[r²SCAN] AuAlWO6 (P222): magnetization M = 0.00 μB per atom
[HSE06] Pt₈ReO₄(PO₄)(SO₄)₆ (P2, No. 3): computed band-gap energy = 1.49 eV
[r²SCAN+rVV10] MnGaAlTe₃Se (P1, No. 1): enthalpy of formation = -0.58 eV atom⁻¹
[r²SCAN+U] LiCoBr₂F (C2/m, No. 12): mass density = 4.16 g/cm^3, E_compound − E_competing phases = 23 meV per atom
[r²SCAN] Rb2GeF6 (P42/mnm): mass density = 2.90 g/cm^3, E_compound − E_competing phases = 56 meV per atom, E_coh = 4.13 eV atom⁻¹
[r²SCAN+rVV10] Ru2WO7 (P21/c): volume per atom = 10.8 Å³ per atom
[r²SCAN] Cd₂Au₂S₃ (F222, No. 22): volume per atom = 24.5 Å³ per atom
[r²SCAN] GeP₂ (germanium diphosphide) (Pbam, No. 55), (100) face: valence band maximum below the vacuum level = 5.68 eV
[r²SCAN] SrHf2CoP4 (Cmmm): volume per atom = 18.2 Å³ per atom
[r²SCAN] TiCu₃Au₂ (Cmcm, No. 63): mass density = 12.31 g/cm^3, E_compound − E_competing phases = 110 meV per atom, E_coh = 4.00 eV atom⁻¹, DOS at EF = 0.50 per eV per atom
[r²SCAN+rVV10] Rh2WO6 (P42/mnm), (110) surface: surface energy γ = 1.58 J/m2
[r²SCAN] Cr₂MnGe (P4/nmm, No. 129): mass density = 6.20 g/cm^3, E_compound − E_competing phases = 83 meV per atom, E_coh = 3.52 eV atom⁻¹, DOS at EF = 0.35 per eV per atom
[r²SCAN] BaGa₂TiO₆ (R3m, No. 160), spin-unpolarized: volume per atom = 11.8 Å³ per atom
[optB86b-vdW] W4Sb2Se11 (P3): magnetization M = 0.00 μB per atom
[r²SCAN] Zn₃CoTaN₄ (Pm, No. 6): mass density = 7.09 g/cm^3, E_compound − E_competing phases = 96 meV per atom, E_coh = 4.41 eV atom⁻¹, DOS at EF = 0.06 per eV per atom
[r²SCAN] Li₂ScGa (F4̄3m, No. 216): enthalpy of formation = -0.31 eV atom⁻¹
[r²SCAN+U] FeF₃ (ferric fluoride) (P6₃/mmc, No. 194): magnetization M = 0.00 μB per atom
[r²SCAN+U] FePO4 (I41md): magnetization M = 0.00 μB per atom
[r²SCANh] Zn₂W₃O₈ (P2₁3, No. 198): computed band-gap energy = 2.19 eV
[r²SCAN] BaCo2NbN3 (Cc): mass density = 6.32 g/cm^3, E_compound − E_competing phases = 164 meV per atom, E_coh = 5.21 eV atom⁻¹
[r²SCAN+DMFT at 600 K] BaTcO₃ (Pm3̄m, No. 221), double counting: following, bands: r2scan, kelvin: 600: proportion of states on the magnetic ions at the poorer edge of the DMFT band gap, defined as 0 if the gap is absent or set by a broad band = 73 %
[r²SCAN+rVV10] CrI₂ (chromous iodide) (I4₁/amd, No. 141): mass density = 5.09 g/cm^3, E_compound − E_competing phases = -19 meV per atom, E_coh = 2.81 eV atom⁻¹ [experimental value: CrI2 (phase not stated): density = 5.1 g/cm³ (298 K), cohesive energy = 2.65 eV per atom (heats of formation)]
[r²SCAN] CaZn₂P₂ (P3̄m1, No. 164), (0001) face: surface energy γ = 0.57 J/m2
[r²SCAN] MnFe3PtB4 (P42mc): computed band-gap energy = 0.00 eV